Computed values

## BeGeF4 in No. 2
r2SCAN+rVV10 results
energy of formation: -2.83 eV/atom